Computed values

SiGe8C (space group Cm, no. 8) was studied in OFR2, where its N(E) within ~0.4 eV of EF equals 0.082 states/eV per atom.

Ta3VO10 (space group P1, no. 1) was studied in CHGNet 0.3.0 (machine-learned potential), where its bulk modulus equals 91 GPa.

Within HISS+SOC, SrScAgTe3 (010) (space group P21/m, no. 11) (film 8.5 angstroms in thickness) is found to have a calculated minimum direct band gap of 2.255 eV.

SrAu2Cu (space group R-3m, no. 166) was studied in hybrid DFT (HSE06) (remark: doubtful: it includes the strain energy of another functional's geometry), where its formation enthalpy equals -0.44 eV atom⁻¹.

Co3Ga2 (space group P4/mmm, no. 123) was studied in DFT (r2SCAN) (remark: doubtful), where its N(E) within ~0.2 eV of EF equals 0.529 states/eV per atom, its spin polarization P close to the Fermi level equals -33.34 %, its Hill-averaged shear modulus GH equals 86.53 GPa, its Hill Young's modulus EH equals 223.8 GPa, its single-crystal elastic constant C11 equals 237.1 GPa and its single-crystal elastic constant C12 equals 150.6 GPa.

The (001) surface of Au3InSbBi (space group P21/m) (8.8 Å film) was studied in DFT (LDA) (remark: doubtful: it includes the strain energy of another functional's geometry), where its surface energy equals 0.52 J/m2.

InAlPSb (010) (space group Cc, no. 9) (film 4.2 angstroms in thickness) was studied in HISS+SOC, where its calculated VBM–CBM gap equals 2.46 eV.

Within DFT (r2SCAN), neutral antisite Co on the Hf sublattice (Co_{Hf}) in HfCo4Al3 (space group P4/mmm, no. 123) (cell size N_atoms = 32) is found to have a N(E) within ~0.4 eV of EF of 0.423 states/eV per atom, a spin polarization P close to the Fermi level of 26.40 %, a total spin magnetic moment of the cell of 10.13 Bohr magnetons and a largest single-site spin moment (m_max) of 2.198 Bohr magnetons.

Co7Ga3 (010) (space group C2/m, no. 12) (film 4.0 angstroms in thickness) was studied in DFT-PBEsol, where its N(E) within ~0.2 eV of EF equals 1.329 states/eV per atom, its spin polarization P close to the Fermi level equals -60.34 % and its largest single-site spin moment (m_max) equals 1.792 Bohr magnetons.

Within DFT-PBEsol, a neutral vacant Au site (Va_{Au}) (site 2 of 3) in HfAu5 (space group C2/m, no. 12) (cell size N_atoms = 36) is found to have a N(E) within ~0.4 eV of EF of 0.437 states/eV per atom.

Within GW (G0W0 from HSE06), Cs4BaSrCd2As4 (space group I-42m) is found to have a calculated VBM–CBM gap of 1.30 eV.

CoTi2S4 (100) (space group C2/m, no. 12) (film 16.4 angstroms in thickness) was studied in hybrid DFT (HSE06), where its N(E) within ~0.2 eV of EF equals 0.223 states/eV per atom, its spin polarization P close to the Fermi level equals 13.18 % and its largest single-site spin moment (m_max) equals 1.790 Bohr magnetons.

Within hybrid DFT (HSE06), the (010) surface of MnFe2Co8Ni (space group Cmm2) (15.7 Å film) (remark: doubtful) is found to have an electron work function of 4.14 eV.

Within DFT (r2SCAN), AgIn2BiTe2 (space group I-4m2) is found to have an a-axis length of 4.649 Å, a lattice constant c of 19.77 Å, a crystal density of 6.232 g/cm3, a nearest-neighbor distance averaged over all atoms of 2.834 Å and an average bond length from Bi to its 4 closest atoms of 2.892 Å.

Within HSEsol, MnFeSi (space group P-62m, no. 189) is found to have a N(E) within ~0.2 eV of EF of 0.238 states/eV per atom, a spin polarization P close to the Fermi level of -58.80 % and a largest single-site spin moment (m_max) of 3.431 Bohr magnetons.

Neutral antisite Sn on the Ge sublattice (Sn_{Ge}) (next to 6 Se) in Sn2Ge2S3Se5 (space group P3m1, no. 156) (cell size N_atoms = 36) was studied in rVV10, where its calculated energy gap between occupied and unoccupied states equals 0.000 eV.

Within hybrid DFT (HSE06), rubidium-site potassium (next to 2 Br and 4 Cl) in ordered RbCl₀.₇₅Br₀.₂₅ (space group I4/mmm, tetragonal) (1 in 16) is found to have a calculated widest DOS gap near the Fermi level EF of 5.817 eV and a calculated energy gap between occupied and unoccupied states of 5.817 eV.

Within rVV10, Ta3TeSe5 (space group Cm) is found to have a V/N of 23.7 Å3/atom.

A neutral Ca-on-Mg antisite in Ca2Mg6Y (space group P6/mmm) (27-atom cell, from the pure elements) was studied in rVV10 (remark: doubtful: it includes the strain energy of another functional's geometry), where its formation energy E_f equals 0.40 eV.

Within DFT-PBEsol, the (110) surface of MnFe3PtNi3 (space group P4mm) (5.5 Å film) is found to have a surface energy of 2.47 J/m2.

Within DFT (r2SCAN), BaAgZn2 (space group R-3m, no. 166) is found to have a N(E) within ~0.4 eV of EF of 0.641 states/eV per atom.

A Cl substitutional on Se (Cl_{Se}) in Cd2Hg2S3Se (space group Pm, no. 6) (site fraction 1/4) was studied in PET-OMat-S (machine-learned potential), where its substitution energy E_sub equals -0.77 eV.

Within DFT-PBEsol, a Ta substitutional on Ba (Ta_{Ba}) in rhombohedral barium bismuthate (space group R-3, no. 148) (site fraction 1/8) is found to have a calculated widest DOS gap near the Fermi level EF of 0.435 eV and a calculated energy gap between occupied and unoccupied states of 0.000 eV.

HfZr2Rh3 (space group Immm, no. 71) was studied in hybrid DFT (HSE06), where its N(E) within ~0.2 eV of EF equals 0.341 states/eV per atom.

Within DFT-PBEsol, Sc4AsSe4 (001) (space group I4/m, no. 87) (film 8.1 angstroms in thickness) is found to have an electron work function of 3.89 eV.

UNi2P2 (space group I4/mmm, no. 139) was studied in PBEsol+SOC, where its calculated VBM–CBM gap equals 0.00 eV.

A Te substitutional on I (Te_{I}) (site 3 of 3) in W2O3I4 (space group P-1, no. 2) (site fraction 1/16) was studied in r²SCAN+rVV10, where its a-axis length equals 7.485 Å, its b-axis length equals 8.383 Å, its lattice constant c equals 9.302 Å, its average distance from the impurity site to its closest neighbour equals 2.545 Å and its volume change per atom equals -0.360 %.

Sn2GeSi2 (space group C2/m) was studied in DFT-PBEsol (remark: doubtful), where its N(E) within ~0.4 eV of EF equals 0.181 states/eV per atom.

The (110) surface of AgInSn (space group F-43m) (7.0 Å film) was studied in GAM, where its N(E) within ~0.2 eV of EF equals 0.658 states/eV per atom.

Within PBEsol+SOC, DyAgTe2 (100) (space group P-421m, no. 113) (film 3.5 angstroms in thickness) is found to have a net magnetization of 1.17 μB/atom.

F substituting for O (next to 3 Mg and 1 Zn) in MgZnO2 (space group Pmc21) (1 in 16) was studied in DFT-PBEsol, where its substitution energy E_sub equals 0.44 eV.

Within AM05, a neutral Si vacancy in HfPt2Si2 (space group I4/mmm) (25-atom cell, from the pure elements) (remark: doubtful: it includes the strain energy of another functional's geometry) is found to have a formation energy E_f of 1.30 eV.